DFT results

HSE run on polar Pca2₁ ZrO2 with cation-site fractions of 3.12% Si and 3.12% Ce, stress-free, one quasi-random Zr30SiCeO64 cell (remark: not checked against measurements) finished: computed band gap (counting any defect levels) = 4.2 eV
GGA-PBEsol run on 5-atom Nb cluster on the bare m-HfO2(-111) surface, lowest form found, unreacted with the surface (remark: the same calculation in r2SCAN+rVV10 missed its lab check) finished: energy per atom relative to the bulk metal = 2.00 eV, energy to split into adsorbed clusters of 3 and 2 atoms = 2.97 eV
LDA on r2SCAN+rVV10 geometries run on parallel-plate capacitor of wurtzite-type Al0.67Sc0.33N(0001) with both Pt(111) plates grounded, 8 cation planes thick, ordered alloy with zigzag chains of the rarer cation, fcc Pt strained to fit the film, abrupt single-domain model, with Al in place of the metal of the electrode's first plane at its top interface, polarized toward the top interface (remark: not checked against measurements; an electrode reconstructed) finished: shift of the top interface's electron barrier from the unmodified interface's = -0.80 eV
r2SCAN+rVV10 run on Mg/W(100) (single adatom) (remark: this method missed its lab check on barriers; the program warned about an electronic state; the slab's magnetism may be an artefact) finished: hopping diffusion barrier in the second easiest direction = 0.706 eV
r2SCAN+rVV10 on rev-vdW-DF2 geometries run on bare CoSi2(111), ending in a Si-Co-Si trilayer, ordered monolayer of the thiol C8H18S (R-SH → RS* + ½ H2, R = octyl), 3.28 molecules per nm², 2 per cell (remark: not checked against measurements) finished: reaction energy per molecule (from the uncoated surface and the gas, negative if favourable) = -2.19 eV, work function of the uncoated surface = 5.34 eV
transition-state theory on HSE06-D3(BJ)//r2SCAN+rVV10 run on hydroxylated hexagonal La2O3(0001), with 10.0 OH per nm², reaction O-H* + AlEt3 → O-AlEt2* + C2H6 (first ligand exchange), 1.20 nm² cell (remark: r2SCAN+rVV10 missed its lab check on barriers) finished: log10 of the rate constant of crossing the barrier in s⁻¹ (from the adsorbed state, 100 °C) = 5.0, log10 of the rate constant of crossing the barrier in s⁻¹ (from the adsorbed state, 200 °C) = 6.6, log10 of the rate constant of crossing the barrier in s⁻¹ (from the adsorbed state, 300 °C) = 7.5, log10 of the rate constant of crossing the barrier in s⁻¹ (from the adsorbed state, 400 °C) = 8.2
r2SCAN+rVV10//rev-vdW-DF2 run on the reaction CH3OH* → CH2OH* + H* on Rh(111) precovered with 2.5 Me-amd per nm², 1.57 nm² cell, Me-amd: N,N'-dimethylacetamidinate (remark: the same calculation in rev-vdW-DF2 missed its lab check on clean surfaces' barriers; the slab's lower magnetic state isn't used; it binds differently on the clean surface; the clean surface's cell may differ in width) finished: energy of the transition state less that on the clean surface, both relative to the gas = 0.11 eV
r2SCAN+rVV10 run on Co/Ru(0001) (single Co adatom, 0.25 ML O) (remark: functionals disagree on its spin; the slab's magnetism may be an artefact; the added element's arrangement is assumed) finished: distance to the nearest Ru atom (at its lowest site) = 2.46 Å, height above the clean surface's outermost atom (at its lowest site) = 0.84 Å, Bader charge (at its lowest site) = 0.35 e, magnitude of its Hirshfeld spin moment (at its lowest site) = 2.10 μB
r2SCAN on HSE06 geometries run on gallium mononitride (GaN), (Sc_Ga–Mn_Ga) defect complex, charge -1, spin 5/2, about Cs symmetry, nucleus: Mn with 4 N at 2.06 to 2.08 Å, part of the defect and with the most spin (remark: not checked against measurements) finished: quadrupole coupling eQVzz/h of ⁵⁵Mn = -2.07 MHz
rev-vdW-DF2 run on CH3CH2O adsorbed on Mo(110) precovered with 10.7 CO per nm², 1.12 nm² cell finished: net Bader charge on the adsorbate = -0.46 e, work function change on adsorption = -0.43 eV, highest harmonic wavenumber of the adsorbate = 3096 cm-1
harmonic transition-state theory on optB88-vdW//rev-vdW-DF2 run on SiH3CH3* dissociation into SiH2CH3* and H* on Si-terminated TaSi2(10-12) with 9.2 preadsorbed Cl atoms per nm², 1.53 nm² cell (remark: the same calculation in rev-vdW-DF2 missed its lab check on clean surfaces' barriers; the surface itself rearranges; the layer has a lower arrangement that the search missed; the layer rearranges into a higher form than its reference, and a lower one may exist; may include a further rebuilding of the surface; the layer is metastable) finished: log10 of the forward rate constant in s⁻¹ (200 °C) = -1.3, log10 of the forward rate constant in s⁻¹ (300 °C) = 0.7, log10 of the forward rate constant in s⁻¹ (400 °C) = 2.1
DD-RSH-CAM run on luzonite Ga3AlAs4 (space group P-43m), Rh_Al center, an ordered alloy (remark: less sure for a partly filled d or f shell; a lower state may be missing; a charge may not be stable) finished: transition level above valence band (+1/0) = 0.55 eV, transition level below conduction band (+1/0) = 1.34 eV, transition level above valence band (0/-1) = 0.60 eV, transition level below conduction band (0/-1) = 1.29 eV
RPBE on rescaled r2SCAN geometries run on rhodium aluminide (RhAl) (space group Pm-3m), S bound to the Rh vacancy (remark: not checked against measurements; the small cell strains the interstitial, raising its energy) finished: log10 of the vacancies per host atom needed to trap half of the S (100 °C) = -45.6, log10 of the vacancies per host atom needed to trap half of the S (400 °C) = -25.7, log10 of the vacancies per host atom needed to trap half of the S (800 °C) = -16.5
DD-PBE0 on HSE06 geometries run on magnesium monoxide (MgO), vanadium-on-magnesium substitution, charge 0, spin 3/2, about Oh symmetry finished: net spin on all the Mg atoms = 0.04 electrons, net spin on all the O atoms = 0.27 electrons, net spin on all the V atoms = 2.69 electrons
r2SCAN with HSE06 band edges run on Zn4SeS3 (space group P-43m), Al_i center, an ordered alloy (remark: a lower state may be missing; a further charge may be stable) finished: highest stable charge = 3 e, lowest stable charge = -1 e
r2SCAN on r2SCAN+rVV10 geometries run on Sb-substituted 2H-MoSe2 (P63/mmc, 2.08% of Se replaced, N_Sb = 6.7×10²⁰ cm⁻³), bulk layered crystal, periodic array of neutral dopants, at the undoped r2SCAN+rVV10 lattice, no spin-orbit coupling (remark: not checked against measurements) finished: spectral weight kept by the unfolded band (at the Fermi surface) = 70 %, share of the band on Sb (at the Fermi surface) = 7.5 %, share of the band on the replaced atom before doping (at the Fermi surface) = 0.5 %